First-principles data

## WCr2P3 [P-6m2], neutral W-on-Cr antisite, 24-atom cell
DFT (PBE) results
density of states within about 0.4 eV of the Fermi level: 0.522 states/eV per atom

## Ti5Al2C3 [R-3m], neutral O interstitial, 40-atom cell
DFT (LDA) results
density of states within about 0.4 eV of the Fermi level: 0.340 states/eV per atom

## NbWS₄ [P6̄m2, no. 187], biaxially strained by +3% in the (0001) plane
PBE+D3(BJ) results
remark: doubtful
density of states within about 0.4 eV of the Fermi level: 0.373 states/eV per atom

## Hf₃NbC₄ [R3̄m, no. 166], S on the C site (S_C) (next to 6 Hf), substituted fraction x = 1/16
DFT (PBE) results
density of states within about 0.4 eV of the Fermi level: 0.226 states/eV per atom

## B1 scandium nitride, neutral N-site vacancy (V_N), 32 atoms/cell
DFT (r2SCAN) results
density of states within about 0.4 eV of the Fermi level: 0.105 states/eV per atom

## ordered PbSi₁.₅Ge₂.₅ [I4̄m2, no. 119]
DFT (PBE) results
density of states within about 0.4 eV of the Fermi level: 0.106 states/eV per atom

## Pt₃TeSSe₄ [Cm, no. 8]
GFN1-xTB (tight binding) results
density of states within about 0.4 eV of the Fermi level: 0.192 states/eV per atom

## LaCu₂Ge₂ [I4/mmm, no. 139]
DFT (PBE) results
density of states within about 0.4 eV of the Fermi level: 0.283 states/eV per atom

## La₂TiMoN₄ [P6̄m2, no. 187], neutral Ti antisite on the Mo site (Ti_Mo), 32 atoms/cell
DFT (r2SCAN) results
density of states within about 0.4 eV of the Fermi level: 0.231 states/eV per atom

## Th₃Au₄ [R3̄, no. 148], neutral interstitial Au (Auᵢ), 28 atoms/cell
DFT (PBEsol) results
density of states within about 0.4 eV of the Fermi level: 0.818 states/eV per atom

## Ta₂AgAl₅ [P4/mmm, no. 123], Cu on the Ag site (Cu_Ag), substituted fraction x = 1/4
DFT (r2SCAN) results
density of states within about 0.4 eV of the Fermi level: 0.488 states/eV per atom

## ordered Zr₀.₅Ti₀.₅N [R3̄m, no. 166], neutral Ti antisite on the Zr site (Ti_Zr), 32 atoms/cell
DFT (PBEsol) results
density of states within about 0.4 eV of the Fermi level: 0.394 states/eV per atom

## Ta₂NbMo₄ [Fmm2, no. 42]
DFT (PBEsol) results
density of states within about 0.4 eV of the Fermi level: 0.669 states/eV per atom

## MoHf₂C₃ [P6₃mc, no. 186], N on the C site (N_C) (next to 1 Hf and 3 Mo), doped with 5.56% nitrogen
DFT (PBEsol) results
remark: doubtful: the average over energy may be far from the value at the Fermi level itself, and can even change the other way
density of states within about 0.4 eV of the Fermi level: 0.652 states/eV per atom

## CsCl-type AgY, neutral Y antisite on the Ag site (Y_Ag), 32 atoms/cell
revTPSS results
density of states within about 0.4 eV of the Fermi level: 1.012 states/eV per atom

## LiCo3Fe3Ge4 [R3m]
DFT (PBEsol) results
density of states within about 0.4 eV of the Fermi level: 0.851 states/eV per atom
spin polarisation near the Fermi level: -36.82 %
largest spin moment on one atom: 1.888 μB

## Hf₄N₃ [I4/mmm, no. 139], P on the N site (P_N) (site 1 of 2), doped with 16.7% phosphorus
DFT (PBEsol) results
density of states within about 0.4 eV of the Fermi level: 0.456 states/eV per atom

## RuNiSi4 [P4/mmm]
DFT (PBEsol) results
density of states within about 0.4 eV of the Fermi level: 0.343 states/eV per atom

## NaAlSi [P4/nmm]
DFT (LDA) results
density of states within about 0.4 eV of the Fermi level: 0.146 states/eV per atom

## Ir3Ge7-type molybdenum antimonide
DFT (PBE) results
remark: doubtful: the average over energy may be far from the value at the Fermi level itself, and can even change the other way
density of states within about 0.4 eV of the Fermi level: 0.708 states/eV per atom

## NbTi3O8 [C2/m]
DFT (PBE) results
remark: doubtful
density of states within about 0.4 eV of the Fermi level: 0.355 states/eV per atom

## WGeSi [Cmcm, no. 63], Sn on the Si site (Sn_Si), substituted fraction x = 1/12
vdW-DF-cx results
density of states within about 0.4 eV of the Fermi level: 0.211 states/eV per atom

## Pd₆Si₂Ge [P3, no. 143]
DFT (r2SCAN) results
density of states within about 0.4 eV of the Fermi level: 0.200 states/eV per atom

## SrPd₅ [P6/mmm, no. 191], neutral O at an interstitial site (Oᵢ), 36 atoms/cell
DFT (LDA) results
density of states within about 0.4 eV of the Fermi level: 0.831 states/eV per atom

## PtSeTe [P3m1]
DFT (PBEsol) results
remark: doubtful
density of states within about 0.4 eV of the Fermi level: 0.331 states/eV per atom

## gallium telluride [P3̄m1, no. 164]
PBE+D3(BJ) results
density of states within about 0.4 eV of the Fermi level: 0.310 states/eV per atom

## CoNiSi₄ [R3̄m, no. 166]
DFT (PBE) results
density of states within about 0.4 eV of the Fermi level: 0.185 states/eV per atom

## Ir₂PtNiSi₄ [Pm, no. 6], neutral Ir-site vacancy (V_Ir) (site 2 of 2), 32 atoms/cell
DFT (r2SCAN) results
density of states within about 0.4 eV of the Fermi level: 0.237 states/eV per atom

## CuPt-ordered GaAs₀.₅Sb₀.₅
DFT (LDA) results
density of states within about 0.4 eV of the Fermi level: 0.044 states/eV per atom

## zirconium ditelluride [P3̄m1, no. 164], biaxially strained by +1.5% in the (0001) plane
DFT (PBE) results
density of states within about 0.4 eV of the Fermi level: 0.330 states/eV per atom

## Na2IrO3 [C2/m]
rSCAN results
density of states within about 0.4 eV of the Fermi level: 0.351 states/eV per atom
spin polarisation near the Fermi level: -69.29 %
largest spin moment on one atom: 0.610 μB
experiment: ordered moment = 0.22 μB (for Ir, zigzag order, neutron diffraction)

## Ti₃MoAl₈ [Amm2, no. 38], neutral Ti antisite on the Al site (Ti_Al) (next to 8 Al, 2 Mo and 2 Ti), 36 atoms/cell
DFT (PBEsol) results
density of states within about 0.4 eV of the Fermi level: 0.562 states/eV per atom